amorphous Si₃N₄ surface with 4.3 NH₂ nm⁻² and 4.3 NH nm⁻², reaction N-H* + MoO2Cl2 → N-MoO2Cl* + HCl at a full inhibitor layer of benzoic acid (bound by PhCOOH + NH2* → C7H5O2* + NH3; 4.3 per nm²), less one molecule per cell,, supercell area 1.16 nm², p_gas = 10 Pa by transition-state theory on HSE06-D3(BJ)//r2SCAN+rVV10 (remark: not checked against measurements; an unconfirmed saddle; its edge-sharing tetrahedra may be unusually reactive; one patch of a glass that a learned potential made; the slab has a lower form; with estimated vibrations) → log10 of the net rate per site in s⁻¹ at 250 °C, ignoring competing reactions -3.6, log10 of the net rate per site in s⁻¹ at 400 °C, ignoring competing reactions -2.9, log10 of the net rate per site in s⁻¹ at 550 °C, ignoring competing reactions -2.5